{"compound": "TiCrAs", "space_group": "P-62m", "method": "PBEsol", "unit-cell edge length a [Å]": 6.555, "cell length c [Å]": 3.291, "theoretical density [g/cm³]": 7.110, "nearest-neighbor distance averaged over all atoms [Å]": 2.459, "shortest interatomic distance [Å]": 2.354}
{"compound": "Ba2Cu3O4Br2", "space_group": "Fmmm", "system": "Ga substituting for Cu (Ga_Cu) (site 1 of 2), 1-in-9 replacement", "method": "PBEsol", "unit-cell edge length a [Å]": 7.810, "b-axis lattice constant [Å]": 7.823, "cell length c [Å]": 14.54, "average bond length at the dopant site (4 nearest neighbors) [Å]": 1.884, "atomic volume change ΔΩ/Ω0 [%]": 0.279}
{"compound": "FeAu4", "system": "(101) thin film, slab thickness ca. 8 Å, Miller indices {551} referred to the underlying cubic lattice", "method": "PBEsol", "unit-cell edge length a [Å]": 2.842, "b-axis lattice constant [Å]": 20.02, "nearest-neighbor distance averaged over all atoms [Å]": 2.677, "z_max − z_min of the atomic positions [Å]": 7.769}
{"compound": "PtAg2", "system": "(10-11) thin film, slab thickness ca. 11 Å, Miller indices {511} referred to the underlying cubic lattice", "method": "PBEsol", "unit-cell edge length a [Å]": 2.795, "b-axis lattice constant [Å]": 14.88, "nearest-neighbor distance averaged over all atoms [Å]": 2.740, "z_max − z_min of the atomic positions [Å]": 10.75}